Simulation summary

| crystal | space group | system | theory | length of the most stretched W–W bond at 0% shear strain [angstrom] | length of the most stretched W–W bond at 1.4% shear strain [angstrom] | length of the most stretched W–W bond at 3.5% shear strain [angstrom] | length of the most stretched W–W bond at 7% shear strain [angstrom] | length of the most stretched W–W bond at 10.5% shear strain [angstrom] | length of the most stretched W–W bond at 14% shear strain [angstrom] |
|---|---|---|---|---|---|---|---|---|---|
| tungsten (W) | Im-3m | under (001)[100] shear, all other stress components relaxed | r2SCAN | 2.743 | 2.756 | 2.776 | 2.810 | 2.847 | 2.885 |